Simulation summary

Compound & Symmetry & Case & Method & Remark & Result \\
\hline
Rh$_3$GeBi$_2$ & Cmc2$_1$, no. 36 & (010) surface plane, film 10.1 angstroms in thickness & hybrid DFT (HSE06) & doubtful: the cell, or its vacuum, may be too small for this result & density of states within about 0.2 eV of the Fermi level 0.383 states/eV per atom \\
GaTi$_2$C & R3m, no. 160 & (11-20) surface plane, film 4.6 angstroms in thickness & DFT (PBEsol) & - & density of states within about 0.2 eV of the Fermi level 0.878 states/eV per atom \\
Y$_2$CaO$_2$ & I4/mmm, no. 139 & - & DFT (LDA) & - & density of states within about 0.2 eV of the Fermi level 0.651 states/eV per atom \\
GaZn$_8$Au$_6$ & R-3, no. 148 & (10-11) surface plane, film 11.9 angstroms in thickness & DFT (r2SCAN) & doubtful: the cells may differ in a second way, such as a distortion that only some of them made, so their differences needn't come from the stated change & density of states within about 0.2 eV of the Fermi level 0.262 states/eV per atom \\
Al$_2$IrTi & I-4m2, no. 119 & (100) surface plane, film 9.7 angstroms in thickness & DFT (PBEsol) & - & density of states within about 0.2 eV of the Fermi level 0.627 states/eV per atom \\
TiNi2Si2 & P4/nmm & (100) surface, 7.1 Å film & WC & - & density of states within about 0.2 eV of the Fermi level 0.700 states/eV per atom \\
NiCo & - & thin (001)-oriented layer, ~8 Å thick ({10-11} of the parent hexagonal lattice) & DFT (r2SCAN) & - & density of states within about 0.2 eV of the Fermi level 0.966 states/eV per atom; spin polarisation near the Fermi level -71.54 %; largest spin moment on one atom 1.939 μB \\
GaPdY$_2$ & Fm-3m, no. 225 & - & DFT (LDA) & - & density of states within about 0.2 eV of the Fermi level 0.675 states/eV per atom; mean Fermi velocity 4.300 10⁵ m/s; shear modulus (Hill average) 24.65 GPa; Young's modulus (Hill average) 67.94 GPa; elastic constant C11 110.8 GPa; elastic constant C12 83.72 GPa \\
AgY$_3$Mg$_2$ & P4/mmm, no. 123 & (110) surface plane, film 10.4 angstroms in thickness & DFT (PBEsol) & - & density of states within about 0.2 eV of the Fermi level 1.161 states/eV per atom \\
Zr4NiGa & I422 & (100) surface, 10.0 Å film & DFT (r2SCAN) & - & density of states within about 0.2 eV of the Fermi level 1.164 states/eV per atom \\
USiSe & I4/mmm, no. 139 & - & MS-B86bl & - & density of states within about 0.2 eV of the Fermi level 1.537 states/eV per atom; spin polarisation near the Fermi level 67.95 %; largest spin moment on one atom 1.631 μB \\
2H-TaS$_2$ & - & - & DFT (r2SCAN) & doubtful: the average over energy may be far from the value at the Fermi level itself, and can even change the other way & density of states within about 0.2 eV of the Fermi level 0.757 states/eV per atom \\